Q: What does GFN1-xTB (tight binding) give for ordered PbS₀.₂₅Se₀.₇₅ in I4/mmm ([001] axis strained uniaxially by +0.75%)?
A: The cell volume per atom is 25.5 Å³ per atom.

Task: estimate the WC result for CdPbSeTe in P3m1.
Answer: cell volume per atom 35.0 Å³ per atom

Task: estimate the r²SCAN result for Ni₃PtSi₄ in Pm (biaxial ε_∥ = -0.75%, (001) plane).
Answer: cell volume per atom 12.6 Å³ per atom

Task: estimate the r²SCAN result for Zr₃Sr₂BaO₉ in P4/mmm.
Answer: cell volume per atom 14.5 Å³ per atom

Task: estimate the PBE+D3(BJ) result for platinum diphosphide in P3̄m1 (remark: doubtful).
Answer: mean Fermi velocity ⟨v_F⟩ 9.153 10⁵ m/s

Q: What does DFT-LDA give for B₃NP₂ in Imm2 (ε_biax = +3% in the (100) plane, all other strains zero)?
A: The calculated band gap is 0.61 eV.

Q: What does Stillinger-Weber (force field) give for ordered Hg₀.₅Zn₀.₅Te in R3m (biaxial ε_∥ = +3%, (0001) plane)?
A: The elastic strain energy is 14.45 meV atom⁻¹ and the average in-plane stress (tensile positive) is 2.444 GPa.

Task: estimate the PET-OMat-S (machine-learned potential) result for WCuAl10 in R-3 (remark: without LO-TO splitting).
Answer: ω_max(Γ) 379 cm^-1

Task: estimate the GGA-PBE result for Pb₂Fe₉Dy in P4/mbm.
Answer: cell volume per atom 15.2 Å³ per atom

Task: estimate the PBE+D3(BJ) result for NbSbF in R3m.
Answer: cell volume per atom 18.8 Å³ per atom

Measurements on CdSe (P63mc) find a shear modulus of 15.3 GPa and a Young's modulus of 50 GPa.
Q: What does PBE+D3(BJ) give for CdSe in Fm-3m (started as Pmmn)?
A: The modulus of rigidity (Hill average) is 31.04 GPa, the VRH Young's modulus is 81.06 GPa and the ΔE relative to the WZ phase is 53.40 meV atom⁻¹.

Task: estimate the HSE06@PBE result for B₆N₅P in P6̄m2.
Answer: calculated band gap 0.68 eV